First-principles data

Crystal & Symmetry & Case & Functional & Result \\
\hline
zinc-blende AlAs & F-43m & (110) face & r2SCAN & adsorption energy of whole H2 in r2SCAN -0.06 eV \\
ZnBeS2 & Pna21 & - & r2SCAN & magnetic moment 0.00 μB/atom \\